First-principles data

gadolinium palladium silicide GdPd₂Si in No. 62, Gd-155 Mossbauer data; r2SCAN; Gd IS (vs. SmPd₃ source) 0.34 mm/s; gadolinium nuclear quadrupole coupling e²Qq 4.02 mm/s; V_zz(Gd) 9.12 ×10²¹ V/m²; Gd-site field-gradient asymmetry parameter 0.56
CdTcO4Br in C2/m; r2SCAN; cell volume per atom 21 Å³ per atom